First-principles data

ScYO3 (R3), titanium at the scandium position (site 2 of 2), 1 out of 8 / r2SCAN+rVV10 / net magnetic moment of the simulation cell (spin only) 1 μ_B / maximum spin magnetic moment on a single atom 0.684 μ_B
Y3PO3 (P-1), neutral oxygen self-interstitial, 28-atom simulation cell, with respect to the elemental phases / SevenNet-0+D3(BJ) (machine-learned potential) / formation energy E_f -2.29 eV
TiCo2NiSi2 (P21/m), neutral C interstitial, 24-atom cell, from the pure elements / AM05 (remark: doubtful: it includes the strain energy of another functional's geometry) / formation energy E_f 0.72 eV
CrZrGe (P-62m), (10-10) facet, thickness t = 5.8 Å / PBEsol+DMFT / maximum dynamically screened moment of a d shell in the paramagnetic state 3.709 μ_B / largest unscreened (instantaneous) d-shell local moment 3.913 μ_B
Hf3Ti2Ge3 (P63/mcm), neutral Ge interstitial, 32-atom cell / hybrid DFT (HSE06) / N(E) within ~0.4 eV of E_F 0.365 states/eV per atom
Ga5ZnAg6 (C2/m), (010) facet, thickness t = 8.7 Å / hybrid DFT (HSE06) / N(E) within ~0.2 eV of E_F 0.267 states/eV per atom
CaLaAgSi3 (Fmmm) / DFT-PBEsol / N(E) within ~0.4 eV of E_F 0.360 states/eV per atom
MoWSi2 (P4mm), neutral tungsten-on-silicon antisite defect (next to 2 Mo, 8 Si and 4 W), 32-atom simulation cell, with respect to the elemental phases / PET-OMat-S (machine-learned potential) / formation energy E_f 2.43 eV
Nb4VIr5 (P4/mmm) / PET-MAD-S 1.6 (machine-learned potential) / G_VRH 88.19 GPa / VRH Young's modulus 235.6 GPa / single-crystal elastic constant C11 355.4 GPa / single-crystal elastic constant C12 177.3 GPa / single-crystal elastic constant C13 163.3 GPa / single-crystal elastic constant C33 441.6 GPa
CuNi2Mo (P4/mmm) / r2SCAN+rVV10 / N(E) within ~0.4 eV of E_F 0.763 states/eV per atom
InB3N4 (P3m1), neutral vacancy on the nitrogen sublattice (site 1 of 4), 32-atom supercell / optB88-vdW / computed largest gap near E_F 0.948 eV / computed energy gap between occupied and unoccupied states 0.000 eV
eta-Ni3Ti, (0001) facet, thickness t = 18.5 Å / DFT (LDA) / electron work function 5.15 eV
Cr4W3V (P4/mmm) / DFT (r2SCAN) / cell volume per atom 13.3 Å^3/atom
eulytite (Bi4Si3O12), vanadium at the silicon position, 1 out of 6 / DFT-PBEsol / net magnetic moment of the simulation cell (spin only) 1 μ_B / maximum spin magnetic moment on a single atom 0.688 μ_B
IrFeTi2 (Fm-3m), (110) facet, thickness t = 4.3 Å / DFT-PBEsol / N(E) within ~0.2 eV of E_F 0.899 states/eV per atom / maximum spin magnetic moment on a single atom 0.000 μ_B
Nb3Te4 (P63/m), Sc substituting for Nb, 16.7% Sc / HSE12 / N(E) within ~0.4 eV of E_F 0.251 states/eV per atom